When Sc3MgO [Pmmm] is calculated with DFT-PBEsol, the wavenumber of the lowest-lying optical phonon at the Brillouin zone centre (negative if imaginary) is 158.6 1/cm, the total EPC strength λ is 0.215 and the electronic mean free path at T = 300 K is 7.452 nm.
We ran DFT-PBEsol on AsVO4 [I41/amd] and found that its wavenumber of the lowest-lying optical phonon at the Brillouin zone centre (negative if imaginary) is -227.1 1/cm.
When SnMgCuAgTe4 [I-4] is calculated with DFT-r2SCAN, the wavenumber of the lowest-lying optical phonon at the Brillouin zone centre (negative if imaginary) is 37.97 1/cm.
When RbIO3 (rubidium iodate) [R3m] is calculated with r2SCAN+D4, the wavenumber of the lowest-lying optical phonon at the Brillouin zone centre (negative if imaginary) is 81.84 1/cm, the orientationally averaged electronic relative permittivity εr,∞ is 3.392, the polarization-averaged long-wavelength refractive index is 1.842 and the birefringence Δn (ne − no) is -0.137.